Calculated properties

compound  symmetry  system  theory  remark  result
CrFe4Co10Ga5  R-3m, No. 166  -  DFT-PBE  -  net magnetic moment μ 1.16 μ_B/atom
In3GaP2As2  Cm  +3% biaxial strain in the (001) plane  DFT-PBEsol  -  distance from phosphorus to the furthest atom in its first coordination sphere 2.595 Å; out-of-plane strain ε⊥ for the (001) orientation -2.589 %
InGaPAs  R3m, No. 160  -  PET-OMat-S (machine-learned potential)  -  mean atomic volume 25.2 Å³ per atom
Hf3Mo3CN5  P3m1, No. 156  -  revTPSS  -  calculated Eg 0.00 eV
GaB3P4  P-43m, No. 215  -  rSCAN  -  formation enthalpy -0.27 eV per atom
rubidium cadmium fluoride  Pm-3m, No. 221  -2.25% equibiaxial strain in (110), other strain components zero  DFT-PBE  without LO-TO splitting  highest optical phonon frequency at Γ 447 cm-1
ScGaAl2N4  Pm, No. 6  +3% (010) biaxial strain  revPBE  doubtful  hole conductivity effective mass (directional harmonic mean) 1.344 m₀
Mo3WS8  Imm2, No. 44  +0.5% axial strain in the [100] direction  DFT-r2SCAN  doubtful  conduction-band effective mass 0.58 m₀
InGa2P2As  P3m1  -  DFT-PBEsol  -  formation enthalpy -0.29 eV per atom
Sb2AsPO10  C2, No. 5  -2.25% axial strain in the [001] direction  DFT-PBE  -  conduction-band effective mass 0.54 m₀
Sc2CS  P3m1, No. 156  -  DFT-PBE  -  mean atomic volume 20.0 Å³ per atom
AgLiS  Pnma, No. 62  -  DFT-PBEsol  -  mass per unit volume 4.461 g/cm3; mean distance to the closest neighbouring atom 2.386 Å; cell parameter a 7.387 Å; b 4.575 Å; c lattice constant 6.470 Å; mean distance d_avg of the 3 nearest atoms from the Li site 2.428 Å